According to r²SCAN+U, Co3OF5 (Pmn21) has a volume of 11.2 Å³/atom. According to r2SCAN, Sr2Au3 (R-3m) has a formation energy of -0.76 eV/atom. According to r²SCAN+rVV10, La4SnSiTe2 (P2/m) has a states at the Fermi level of 0.13 per eV per atom. According to HSE06, tin ditelluride (P21/m) has a theoretical band gap with spin-orbit coupling of 0.00 eV. At the r2SCAN level, MgAg5Ga6 (C2/m) shows an absorption of a small sphere in water (400 to 700 nm) of 7.0 μm²/μm³ and an absorption of a small sphere in water (700 to 1350 nm) of 2.2 μm²/μm³. At the r2SCAN level, TiTaN (P3m1) shows an electrons per atom (filled shells, Ti 3d) of 2.7, a band centre from the Fermi level (filled shells, Ti 3d) of -2.48 eV, an electrons per atom (filled shells, Ta 5d) of 3.7, a band centre from the Fermi level (filled shells, Ta 5d) of -2.91 eV, an electrons per atom (filled shells, N 2p) of 4.1 and a band centre from the Fermi level (filled shells, N 2p) of -6.19 eV. According to r²SCAN+rVV10, RbBe2InCl6 (C2/c) has a nearest neighbours (Be–Cl) of 1.92 Å, a nearest neighbours (In–Cl) of 3.09 Å and a nearest neighbours (Rb–Cl) of 3.23 Å. At the r2SCAN level, Sr2GeF8 (C2/m) shows an energy above hull of 22 meV/atom, a cohesive energy of 4.87 eV/atom and a density of 4.09 g/cm³. At the r2SCAN level, V5Mo3 (P4/mmm) shows a mean Bader basin volume (V) of 11.6 Å³ and a mean Bader basin volume (Mo) of 18.0 Å³. According to r2SCAN, Ca2AuZnSn2 (P-6m2) has a quadrupole coupling size (Zn) of 21.3 MHz and a highest NQR line (Zn) of 6.39 MHz. At the r²SCAN+U level, triclinic ferric vanadate shows an elastic constant (C11) of 192 GPa, an elastic constant (C12) of 70.4 GPa, an elastic constant (C13) of 55.1 GPa, an elastic constant (C22) of 170 GPa, an elastic constant (C23) of 74.1 GPa and an elastic constant (C33) of 134 GPa. According to r²SCAN+rVV10, La4SiAs2S (P2/m) has a resistivity times mean free path along worst axis of 123 ×10⁻¹⁶ Ω m².